First-principles data

crystal, space group, case, method, remark, static dielectric constant, measured
TaV3O10, P1, -, DFT-PBEsol, -, 37.8, -
Li5H4F, R-3m, -, DFT-PBEsol, -, 12.4, -
BaAuH3, R3m, -, SG4, -, 21.3, -
MgBi2HfO6, R3, -, DFT-r2SCAN, -, 35.6, -
MgAg2Te2, P-3m1, -, DFT-PBEsol, doubtful, 24.7, -
KHIBr, P63mc, -, DFT-PBEsol, -, 6.8, -
Li2CsI3, P-4m2, at 4 GPa, DFT-PBEsol, -, 5.3, -
scheelite-type LuVO4, I41/a, -0.5% biaxial strain in the (110) plane, DFT-PBEsol, -, 16.8, -
RbNaCd2P2, P4mm, on the lattice of RbNaMg2P2, DFT-r2SCAN, doubtful, 17.7, -
CaAgRhH6, F-43m, -1.5% uniaxial strain along [001], DFT-r2SCAN, -, 10.5, -
Sc2InAlN4, R3m, -, DFT-PBEsol, -, 38.2, -
PbZrO3 (lead zirconate), P21/m, at 16 GPa, DFT-r2SCAN, -, 23.2, PbZrO3 (Pbam) at ambient pressure: static permittivity 200